Simulation summary

PET-OMat-S+D3(BJ) (machine-learned potential) gives anatase titanium dioxide (+2% axial strain along [110] at fixed cross-section) an energy relative to the unstrained structure of 4.368 meV per atom and a uniaxial stress (tension positive) of 5.951 GPa.
PET-MAD-S 1.6 (machine-learned potential) predicts that Hf2Mo3C5 (space group R-3m) (+3% biaxial strain in the (0001) plane) has an energy relative to the unstrained structure of 32.69 meV per atom and an average in-plane normal stress (+ tensile, − compressive) of 15.59 GPa.
rigid-ion Morse (force field) predicts that CaFe2O4 (space group Cmcm) (+2% uniaxial strain along [001], other dimensions held) has an energy relative to the unstrained structure of 4.029 meV per atom and a uniaxial stress (tension positive) of 6.137 GPa.
PET-MAD-S 1.6 (machine-learned potential) gives Zn₂GeSiN₄ (space group P2₁, No. 4) ((001) in-plane biaxial strain of +0.5%) an energy relative to the unstrained structure of 0.641 meV per atom and an average in-plane normal stress (+ tensile, − compressive) of 1.900 GPa.
rigid-ion Morse (force field) predicts that ZrTiO4 (space group I-4m2) (+1.5% biaxial strain in the (001) plane) has an energy relative to the unstrained structure of 7.167 meV per atom and an average in-plane normal stress (+ tensile, − compressive) of 5.823 GPa.
PET-OMat-S+D3(BJ) (machine-learned potential) gives Li₃CuO₃ (space group P4₂/mnm, No. 136) ((001) in-plane biaxial strain of +3%) an energy relative to the unstrained structure of 6.524 meV per atom and an average in-plane normal stress (+ tensile, − compressive) of 4.031 GPa.
PET-MAD-S 1.6+D3(BJ) (machine-learned potential) gives GeSi₄C₅ (space group P3m1, No. 156) ((0001) in-plane biaxial strain of -0.5%) an energy relative to the unstrained structure of 0.923 meV per atom and an average in-plane normal stress (+ tensile, − compressive) of -2.850 GPa.
CHGNet 0.3.0 (machine-learned potential) predicts that PbSb2O6-type SrSb2O6 (space group P-31m) (-1.5% biaxial strain in the (0001) plane) has an energy relative to the unstrained structure of 4.303 meV per atom and an average in-plane normal stress (+ tensile, − compressive) of -2.962 GPa.